orthorhombic CaZn2Sb2 (010) surface (space group Amm2, No. 38), 12.9-Å-thick slab; HSE06 (remark: doubtful: it includes the strain energy of another functional's geometry); surface energy γ 0.48 J m⁻²
CsMoO3 (space group P21/m), (110) surface, 8.0 Å film; r2SCAN; surface energy γ 0.32 J m⁻²
CaAu2AgAl2 (space group P-3m1), (10-10) surface, 7.7 Å film; r2SCAN+SOC (remark: doubtful: it includes the strain energy of another functional's geometry); surface energy γ 1.30 J m⁻²
Bi3AsTe3 (space group P21/m), (010) surface, 10.8 Å film; LDA (remark: doubtful: it includes the strain energy of another functional's geometry); surface energy γ 0.45 J m⁻²
InAlAs2 (space group P3m1), (11-20) surface, 12.4 Å film; PBEsol; surface energy γ 0.56 J m⁻²
Ag3O4 (space group P21/c), (010) surface, 9.2 Å film; PBEsol; surface energy γ 1.06 J m⁻²
monoclinic Ru5Rh (010) surface (space group Cm, No. 8), 8.1-Å-thick slab; SOGGA (remark: doubtful: it includes the strain energy of another functional's geometry); surface energy γ 3.94 J m⁻²
orthorhombic La4RuIr (100) surface (space group Cmmm, No. 65), 14.1-Å-thick slab; PET-OMat-S (machine-learned potential); surface energy γ 0.55 J m⁻²